Within DFT-PBEsol, orthorhombic Fe2Ru (Fmmm, No. 69) is found to have a DOS near EF (about ±0.4 eV) of 1.080 states/eV per atom, a spin polarisation of the electronic states near the Fermi level of 8.21 % and a largest local magnetic moment (spin contribution) of 2.628 Bohr magnetons. Within BLYP, CsLuS2 (R-3m) is found to have a mean atomic volume of 30 Å³/atom. Within DFT (r2SCAN), a two-dimensional crystal of ZrTe2 (two layers, turned 180°, Te over Te) is found to have an E_vac − EF of 5.0 eV. Within PBE+D3, a two-dimensional crystal of GaS (two layers, turned 180°, S over S) is found to have a VBM depth below vacuum of 5.9 eV. TaNbN2 (Pmm2) (4 + 4 superlattice) was studied in MACE-MPA-0 (machine-learned potential), where its mean atomic volume equals 11 Å³/atom. Within DFT (LDA), a two-dimensional crystal of Sb2SeTe2 (two layers, parallel, Se over Te) (remark: doubtful) is found to have a CBM depth below vacuum of 4.1 eV. Experimentally, HfSiO4 (hafnon (zircon structure), I41/amd) has a formation enthalpy of -2050.6 kJ/mol (298 K, drop solution calorimetry). HfSiO4 (I41md) was studied in MACE-MPA-0 (machine-learned potential), where its formation energy per atom equals -3.1 eV per atom. monoclinic ordered Hf0.5Zr0.5C (C2/m, No. 12) was studied in r²SCAN+rVV10 (remark: doubtful: it includes the strain energy of another functional's geometry), where its formation energy per atom equals -1.1 eV per atom. Within MACE-MPA-0 (machine-learned potential), monoclinic ordered Ge0.5Si0.5O2 (P21, No. 4) is found to have a mean atomic volume of 16 Å³/atom. Within PBE+D3(BJ), a two-dimensional crystal of InTe (two layers, turned 180°, Te over a hollow) is found to have an interlayer binding energy Eb of the two sheets of 0.313 J/m^2. Within DFT (LDA), a two-dimensional crystal of WSe2 is found to have a CBM depth below vacuum of 3.7 eV. orthorhombic TaZrSi2 (Pmn21, No. 31) was studied in DFT-PBEsol, where its mean atomic volume equals 16 Å³/atom.